Calculated properties

According to PBEsol ΔSCF on r2SCAN+rVV10 geometries, a surface Pt atom (bonded to 9 Pt, and to In of the adsorbate; level with the adsorbate-free surface's top heavy atom; one of 3 alike) beside reacted InMe3 (split into CH3In (on Pt) and 2 × CH3 (on Pt)) on bare Pt(111) (coverage 0.94 per nm²) (remark: its lab check passed, but had no case like this; other products may be lower) has a core-level Pt 4f7/2 binding energy (from the Fermi level, calibrated to one measured line) of 70.97 eV and a core-level Pt 4f7/2 binding-energy shift (relative to the substrate's own line) of -0.09 eV.